a-InGaZnO4 cooled at a rate of 270 × 10¹² K/s, H atom (neighbours In at 1.78 Å (which has 4 O), Zn at 1.80 Å (4 O); nearest O at 2.55 and 2.70 Å) at an O vacancy holding one H (charge +1; as H on metal; the missing O was bonded to 2 In, 1 Ga and 1 Zn; nearest metals In at 2.0 Å, Zn at 2.2 Å, In at 2.8 Å, Ga at 3.3 Å and Ga at 3.5 Å) / LAK on r²SCAN geometries (remark: such values missed their lab check, which had only other elements; a learned potential made the glass; includes a lasting rearrangement of the glass) / C_Q(²H): 0.075 MHz / EFG asymmetry parameter η: 0.12